clean (0001) face of AlN in the (2×2) aluminum-adatom phase, neutral In atom on Al's site, 1.00 nm² cell by HSE06-D3(BJ)//r²SCAN+rVV10 (remark: its k-points omit Γ, so the gap may be too wide) => theoretical gap of the thin slab with its surface states (with In in an adatom's place) 1.62 eV, highest occupied level of the slab (with In in an adatom's place, relative to vacuum) -4.52 eV, lowest unoccupied level of the slab (with In in an adatom's place, relative to vacuum) -2.90 eV, theoretical gap of the thin slab with its surface states (with In in the top atomic layer (a site that bears an adatom)) 1.68 eV, highest occupied level of the slab (with In in the top atomic layer (a site that bears an adatom), relative to vacuum) -4.54 eV, lowest unoccupied level of the slab (with In in the top atomic layer (a site that bears an adatom), relative to vacuum) -2.86 eV
otherwise H-terminated Si(001)-(2×1), reaction InCl3(g) → InCl2* + Cl* (dissociative adsorption) at the two atoms of one dimer (bare Si and bare Si), 2.36 nm² cell by HSE06-D3(BJ)//r²SCAN+rVV10 (remark: its k-points omit Γ, so the gap may be too wide) => theoretical band gap of the thin slab before the reaction step (surface states included) 1.56 eV, highest occupied level of the slab relative to the vacuum level before the reaction -5.34 eV, energy of the slab's lowest unoccupied state relative to the vacuum level before reaction -3.78 eV, theoretical E_LUMO − E_HOMO of the thin slab with the products on the surface (surface states counted) 2.40 eV
pristine β-Si₃N₄(10-10), etch step CH3Cl(g) → CH3 (on 1 N) + Cl (on 1 Si), with the surface's N-Si parted (CH3Cl breaking its C-Cl bond), 1.32 nm² cell by HSE06-D3(BJ)//r²SCAN+rVV10 => theoretical initial thin-slab band gap including surface states 2.73 eV, highest occupied level of the slab relative to the vacuum level before reaction -5.69 eV, slab LUMO energy vs. vacuum before the reaction step -2.96 eV, theoretical Eg of the thin slab at the TS, surface states included 1.65 eV, theoretical thin-slab energy gap with the products still on the surface, taking surface states into account 2.90 eV
pristine InP(110), reaction H2O(g) → OH* + H* (dissociative adsorption; OH goes to the In atom and H to the P atom) at two top atoms that surface each other across a trough (bare In and bare P), 1.47 nm² cell by HSE06-D3(BJ)//r²SCAN+rVV10 (remark: its k-points omit Γ, so the gap may be too wide) => theoretical band gap of the thin slab before the reaction step (surface states included) 2.37 eV, highest occupied level of the slab relative to the vacuum level before the reaction -5.83 eV, energy of the slab's lowest unoccupied state relative to the vacuum level before reaction -3.46 eV, theoretical thin-slab Eg at the TS including surface states 2.36 eV, theoretical E_LUMO − E_HOMO of the thin slab with the products on the surface (surface states counted) 2.34 eV
OH-terminated SiO₂(101) (α-cristobalite, single silanols, 4.9 OH nm⁻²), etch step (*O)3SiCl + HF(g) → (*O)2SiClF + *OH (HF breaking the Si-O back bond), 1.63 nm² cell by r²SCAN+rVV10 => theoretical initial thin-slab band gap including surface states 6.64 eV, theoretical Eg of the thin slab at the TS, surface states included 6.23 eV, theoretical thin-slab energy gap with the products still on the surface, taking surface states into account 6.55 eV
(10-10) surface of GaN with one NH₂ bonded to each outermost gallium atom and one H to each outermost nitrogen atom, etch step *Ga + *NH2 + HF(g) → *Ga-F + NH3(g) (HF turning NH2 into NH3), 0.99 nm² cell by HSE06-D3(BJ)//r²SCAN+rVV10 (remark: the saddle covers only a later part of the step) => theoretical Eg of the thin slab at the TS, surface states included 3.56 eV
fluorinated monoclinic ZrO2(-111), with 18.0 F per nm², etch step HF(g) → F (on 1 Zr) + H (on 1 O) (HF splitting its H-F bond, starting over Zr and O), 1.33 nm² cell by HSE06-D3(BJ)//r²SCAN+rVV10 (remark: a surface atom is also pulled from its site; the product has a lower form; the surface is metastable, as it has a lower form) => theoretical thin-slab energy gap with the products still on the surface, taking surface states into account 5.71 eV
Si0.5Ge0.5(100), with OH on each dimer's Si and H on its Ge, on alternate sides of the row, etch step (*Ge)(*GeH)(*Si)Si(OH) + HF(g) + H2O(g) → (*Ge)(*GeH)(*Si)SiF + H2O(g) + H2O(g) (HF replacing OH, with H2O as the proton's relay), at the Si that starts bonded to O at 1.66, Si at 2.36, Ge at 2.40 and Ge at 2.47 Å, whose 1.66 Å bond breaks, 1.22 nm² cell by r²SCAN+rVV10 (remark: its k-points omit Γ, so the gap may be too wide; one random arrangement of the alloy) => theoretical initial thin-slab band gap including surface states 1.49 eV, theoretical post-step slab gap (thin slab, incl. surface states, free of gaseous products) 1.49 eV
pristine AlN(11-20), reaction GaCl(g) → GaCl* (adsorption of a growth species), 1.07 nm² cell by HSE06-D3(BJ)//r²SCAN+rVV10 (remark: its k-points omit Γ, so the gap may be too wide) => theoretical gap of the thin slab with its surface states (before adsorption) 4.76 eV, highest occupied level of the slab (before adsorption, relative to vacuum) -6.56 eV, lowest unoccupied level of the slab (before adsorption, relative to vacuum) -1.80 eV, theoretical gap of the thin slab with its surface states (with the molecule adsorbed) 3.60 eV, highest occupied level of the slab (with the molecule adsorbed, relative to vacuum) -6.17 eV, lowest unoccupied level of the slab (with the molecule adsorbed, relative to vacuum) -2.57 eV
4H-SiC(0001), with one OH on each top Si atom, etch step (*C)3Si(OH) + HF(g) + H2O(g) → (*C)3SiF + H2O(g) + H2O(g) (HF replacing OH, with H2O as the proton's relay), 0.98 nm² cell by HSE06-D3(BJ)//r²SCAN+rVV10 (remark: on the hexagonally stacked one of this polytype's two terraces) => theoretical initial thin-slab band gap including surface states 3.38 eV, highest occupied level of the slab relative to the vacuum level before reaction -6.29 eV, slab LUMO energy vs. vacuum before the reaction step -2.91 eV, theoretical post-step slab gap (thin slab, incl. surface states, free of gaseous products) 3.38 eV, slab HOMO energy vs. vacuum after reaction, with any gas-phase product removed -6.43 eV, lowest unoccupied orbital energy ε_LUMO of the slab relative to E_vac (post-step, any volatile product removed) -3.05 eV
clean Si(001)-2×1, with its top layer of Sb, reaction In (adatom) + Sb (top layer) → In (top layer) + Sb (adatom) (incorporation of an adatom), 2.36 nm² cell by HSE06-D3(BJ)//r²SCAN+rVV10 (remark: includes a rearrangement of the surface; its k-points omit Γ, so the gap may be too wide) => theoretical gap of the thin slab with its surface states (with In as an adatom) 0.51 eV, highest occupied level of the slab (with In as an adatom, relative to vacuum) -4.22 eV, lowest unoccupied level of the slab (with In as an adatom, relative to vacuum) -3.72 eV
pristine β-Ga₂O₃(010), etch step HF(g) → F (on 1 Ga) + H (on 1 O) (HF splitting its H-F bond, starting over Ga and O), 1.37 nm² cell by HSE06-D3(BJ)//r²SCAN+rVV10 (remark: the surface is metastable, as it has a lower form) => theoretical initial thin-slab band gap including surface states 3.05 eV, highest occupied level of the slab relative to the vacuum level before reaction -7.21 eV, slab LUMO energy vs. vacuum before the reaction step -4.16 eV, theoretical thin-slab energy gap with the products still on the surface, taking surface states into account 3.09 eV
Ge(100)-(2×1):F with one F per dimer atom, etch step (*Ge)2(*GeF)GeF + HF(g) → (*Ge)(*GeF)GeF2 + *GeH (HF breaking the Ge-Ge back bond), 1.28 nm² cell by HSE06-D3(BJ)//r²SCAN+rVV10 (remark: its k-points omit Γ, so the gap may be too wide) => theoretical initial thin-slab band gap including surface states 1.74 eV, highest occupied level of the slab relative to the vacuum level before reaction -7.60 eV, slab LUMO energy vs. vacuum before the reaction step -5.86 eV, theoretical Eg of the thin slab at the TS, surface states included 1.63 eV, theoretical thin-slab energy gap with the products still on the surface, taking surface states into account 1.75 eV
4H-SiC(0001) with hydrogen surface termination, neutral O atom on C's site, 0.98 nm² cell by HSE06-D3(BJ)//r²SCAN+rVV10 (remark: includes a rearrangement of the surface; its k-points omit Γ, so the gap may be too wide) => theoretical gap of the thin slab with its surface states (with O in the second atomic layer) 1.81 eV, highest occupied level of the slab (with O in the second atomic layer, relative to vacuum) -4.91 eV, lowest unoccupied level of the slab (with O in the second atomic layer, relative to vacuum) -3.10 eV, theoretical gap of the thin slab with its surface states (with O in the fourth atomic layer) 2.08 eV, highest occupied level of the slab (with O in the fourth atomic layer, relative to vacuum) -5.17 eV, lowest unoccupied level of the slab (with O in the fourth atomic layer, relative to vacuum) -3.09 eV
amorphous Si2N2O with 1.7 NH2, 3.4 OH and 3.4 NH per nm², etch step (*NH)2(*O)Si(OH) + HF(g) + NH3(g) → (*NH)(*O)SiF(OH) + *NH2 + NH3(g) (HF breaking the Si-N back bond, with NH3 as the proton's relay), at the Si that starts bonded to O at 1.62, O at 1.66, N at 1.70 and N at 1.73 Å, whose 1.73 Å bond breaks, 1.18 nm² cell by HSE06-D3(BJ)//r²SCAN+rVV10 (remark: one patch of a glass that a learned potential made; one site of one small amorphous model; the surface is metastable, as it has a lower form) => theoretical initial thin-slab band gap including surface states 5.19 eV, highest occupied level of the slab relative to the vacuum level before reaction -6.25 eV, slab LUMO energy vs. vacuum before the reaction step -1.06 eV, theoretical Eg of the thin slab at the TS, surface states included 4.79 eV
hydrogen-terminated (001) surface of GaP with 2×2 periodicity, reaction As2(g) → As2* (adsorption of a growth species), one H on each dimer, 1.18 nm² cell by HSE06-D3(BJ)//r²SCAN+rVV10 (remark: its k-points omit Γ, so the gap may be too wide) => theoretical gap of the thin slab with its surface states (before adsorption) 2.46 eV, highest occupied level of the slab (before adsorption, relative to vacuum) -5.35 eV, lowest unoccupied level of the slab (before adsorption, relative to vacuum) -2.90 eV, theoretical gap of the thin slab with its surface states (with the molecule adsorbed) 1.59 eV, highest occupied level of the slab (with the molecule adsorbed, relative to vacuum) -5.25 eV, lowest unoccupied level of the slab (with the molecule adsorbed, relative to vacuum) -3.66 eV
H-covered Si(001)-2×1, neutral N atom on Si's site, 2.36 nm² cell by HSE06-D3(BJ)//r²SCAN+rVV10 (remark: includes a rearrangement of the surface; its k-points omit Γ, so the gap may be too wide) => theoretical gap of the thin slab with its surface states (with N in the sixth atomic layer) 1.21 eV, highest occupied level of the slab (with N in the sixth atomic layer, relative to vacuum) -4.98 eV, lowest unoccupied level of the slab (with N in the sixth atomic layer, relative to vacuum) -3.78 eV, theoretical gap of the thin slab with its surface states (with N in the ninth atomic layer) 1.18 eV, highest occupied level of the slab (with N in the ninth atomic layer, relative to vacuum) -4.97 eV, lowest unoccupied level of the slab (with N in the ninth atomic layer, relative to vacuum) -3.79 eV
bare amorphous InGaZnO4, reaction GaMe3 → GaMe2* + Me* (dissociative adsorption), 1.16 nm² cell by r²SCAN+rVV10 (remark: one patch of a glass that a learned potential made) => theoretical band gap of the thin slab before the reaction step (surface states included) 1.92 eV, theoretical E_LUMO − E_HOMO of the thin slab with the products on the surface (surface states counted) 1.52 eV
fluorinated rutile SnO2(110), with 4.7 terminal F and 4.7 bridging F per nm², etch step *SnF + *O + HF(g) + HF(g) → *SnF-F + *O-H + HF(g) (HF splitting its H-F bond over SnF and O, with a second HF as the proton's relay), 1.29 nm² cell by HSE06-D3(BJ)//r²SCAN+rVV10 (remark: sensitive to the slab's thickness; the saddle covers only a later part of the step) => theoretical Eg of the thin slab at the TS, surface states included 3.22 eV
hydroxylated monoclinic HfO2(-111), with 2.3 terminal OH and 2.3 bridging OH per nm², reaction O-H* + AlCl3 → O-AlCl2* + HCl (first ligand exchange), 1.31 nm² cell by HSE06-D3(BJ)//r²SCAN+rVV10 (remark: other bonds change too; the saddle covers only part of the step; the saddle may be that of another motion) => theoretical thin-slab Eg at the TS including surface states 5.64 eV